Calculated properties

Within r2SCAN on r2SCAN+rVV10 geometries, a C atom (bonded to 2 H, C and Si) of intact adsorbed Si(nPr)Cl3 on hydroxylated monoclinic HfO2(-111) surface (2.3 terminal OH/nm², 2.3 bridging OH/nm²) (adsorption density 0.76 nm⁻²) (remark: at best metastable, as a reacted form is lower) is found to have a Bader charge of C (ground state) of -0.70 e, a Bader charge of C (with the core hole, counting its charge) of -1.37 e and an adsorbate's gain of Bader electrons with the core hole (which overstates the charge transfer) of 0.12.
Within r2SCAN on r2SCAN+rVV10 geometries, a C atom (in C2H6GaO; bonded to 3 H and C) of the adsorbed product of the step O-GaEt2* + H2O → O-GaEt(OH)* + C2H6 (earlier: GaEt3 binds at O-H and loses Et as C2H6) on α-cristobalite SiO2(101) with 4.9 single silanols per nm² (coverage 0.61 per nm²) (remark: the product may have lower forms) is found to have a Bader charge of C (ground state) of 0.08 e, a Bader charge of C (with the core hole, counting its charge) of -1.08 e and an adsorbate's gain of Bader electrons with the core hole (which overstates the charge transfer) of 0.09.
A C atom (in C5MoO5; bonded to O, and to O and Ir of the surface) of reacted Mo(CO)6 (split into C5MoO5 (on Ir and O) and CO (on Ir)) on O-covered Ir(111) (0.25 ML, fcc sites, 2×2) (adsorption density 0.98 nm⁻²) was studied in r2SCAN on r2SCAN+rVV10 geometries (remark: other products may be lower), where its Bader charge of C (ground state) equals 1.48 e, its Bader charge of C (with the core hole, counting its charge) equals 0.46 e and its adsorbate's gain of Bader electrons with the core hole (which overstates the charge transfer) equals 1.57.
Within r2SCAN on r2SCAN+rVV10 geometries, a C atom (bonded to 3 H and O) of intact adsorbed MeOH on bare amorphous InGaZnO4 (coverage 0.86 per nm²) (remark: one small patch, and a learned potential made the glass) is found to have a Bader charge of C (ground state) of 0.47 e, a Bader charge of C (with the core hole, counting its charge) of -0.61 e and an adsorbate's gain of Bader electrons with the core hole (which overstates the charge transfer) of 0.13.
A C atom (in CH3; bonded to 3 H, and to 3 Ru of the surface) of the adsorbed product of the step OMe* → O* + CH3* (earlier: OMe is adsorbed alone) on bare Ru(0001) (coverage 0.99 per nm²) was studied in r2SCAN on r2SCAN+rVV10 geometries (remark: the product may have lower forms), where its Bader charge of C (ground state) equals -0.40 e, its Bader charge of C (with the core hole, counting its charge) equals -1.20 e and its adsorbate's gain of Bader electrons with the core hole (which overstates the charge transfer) equals 0.68.
A C atom (bonded to 3 H and N; one of 2 alike) of intact adsorbed SiMe3(NMe2) on bare α-Al2O3(0001) (coverage 0.73 per nm²) was studied in r2SCAN on r2SCAN+rVV10 geometries, where its Bader charge of C (ground state) equals 0.28 e, its Bader charge of C (with the core hole, counting its charge) equals -0.81 e and its adsorbate's gain of Bader electrons with the core hole (which overstates the charge transfer) equals 0.09.
Within r2SCAN on r2SCAN+rVV10 geometries, a C atom (in C2H6N; bonded to 3 H and N; one of 2 alike) of reacted Hf(NMe2)4 (split into C6H18HfN3 (on Mo and O) and C2H6N (on Mo)) on (110) surface of molybdenum with a 2×1 superstructure of oxygen in threefold hollows at half-monolayer coverage (adsorption density 0.89 nm⁻²) (remark: other products may be lower) is found to have a Bader charge of C (ground state) of 0.32 e, a Bader charge of C (with the core hole, counting its charge) of -0.77 e, an adsorbate's gain of Bader electrons with the core hole (which overstates the charge transfer) of 0.50 and a range of the initial-state C 1s shifts over the like atoms (highest less lowest) of 0.16 eV.
A C atom (bonded to 3 H and S) of intact adsorbed MeSH on pristine p(2×2)-reconstructed Si(100) with buckled dimers (adsorption density 0.85 nm⁻²) was studied in r2SCAN on r2SCAN+rVV10 geometries (remark: at best metastable, as a reacted form is lower; less sure, as electrons probably drifted into a level that the hole pulls down), where its Bader charge of C (with the core hole, counting its charge) equals -1.14 e and its adsorbate's gain of Bader electrons with the core hole (which overstates the charge transfer) equals 0.36.
A C atom (bonded to 3 H and Si; one of 3 alike) of intact adsorbed SiHMe3 on bare NiAl(110) (coverage 1.08 per nm²) was studied in r2SCAN on r2SCAN+rVV10 geometries (remark: the hole is probably overscreened in this small cell), where its Bader charge of C (with the core hole, counting its charge) equals -1.44 e and its adsorbate's gain of Bader electrons with the core hole (which overstates the charge transfer) equals 0.34.
The complex formed by a substitutional C dopant and a substitutional P dopant in Ge (germanium) (at the measured lattice, charge -1, atom: C with 3 Ge at 1.94 to 1.95 Å, part of the defect) was studied in DFT-r2SCAN, where its Bader charge of C (ground state) equals -1.23 e.
Within r2SCAN on r2SCAN+rVV10 geometries, a C atom (bonded to 3 H and C) of intact adsorbed EtOH on monoclinic ZrO2(-111) hydroxylated to 4.5 bridged OH groups/nm² (adsorption density 0.75 nm⁻²) (remark: a bond of the surface opens) is found to have a Bader charge of C (ground state) of 0.01 e, a Bader charge of C (with the core hole, counting its charge) of -1.10 e and an adsorbate's gain of Bader electrons with the core hole (which overstates the charge transfer) of 0.11.
A C atom (bonded to 3 H and C; the highest in binding energy of 3 such) of gaseous di-sec-butylamine (HNsBu2) (molecule in vacuo) was studied in r2SCAN on r2SCAN+rVV10 geometries, where its Bader charge of C (ground state) equals 0.02 e and its Bader charge of C (with the core hole, counting its charge) equals -1.10 e.